DFT results

Formula	Space group	Case	Theory	Remark	Result
Co1 Ni1 Pt1 Si3(11-20) slab	R3m	7.4 Å slab	rMS-RPBEl	doubtful: the cells may differ in a second way, such as a distortion that only some of them made, so their differences needn't come from the stated change	density of states within about 0.2 eV of the Fermi energy 0.518 states/eV per atom
Nb5S2	I4/mmm	(110) surface, 4.7 Å film	SCAN+rVV10	-	density of states within about 0.2 eV of the Fermi energy 0.993 states/eV per atom
Ti3WAl2C2	P3m1	(11-20) surface, 4.5 Å film	HSE03	-	density of states within about 0.2 eV of the Fermi energy 0.559 states/eV per atom
Au1 Fe1 Pd2(110) slab	P4/mmm	7.8 Å slab	HSE06 hybrid DFT	-	density of states within about 0.2 eV of the Fermi energy 0.301 states/eV per atom; electron spin polarization in an energy window around E<sub>F</sub> -25.47 %
Cu2 Si2 Y1(100) slab	I4/mmm	3.9 Å slab	r²SCAN+SOC	-	density of states within about 0.2 eV of the Fermi energy 0.334 states/eV per atom
Sn1 Ti1 Zr1(10-10) slab	P-62m	19.3 Å slab	MS1	-	density of states within about 0.2 eV of the Fermi energy 0.876 states/eV per atom
Mg3Ir2Ag	-	(110) film, about 11 Å thick (on the ordered crystal's own axes), with Au for the outermost Ag	DFT-LDA	-	density of states within about 0.2 eV of the Fermi energy 0.486 states/eV per atom
As2 Ba1 Ni1 Zn1	I-4m2	-	r2SCAN meta-GGA	-	density of states within about 0.2 eV of the Fermi energy 0.596 states/eV per atom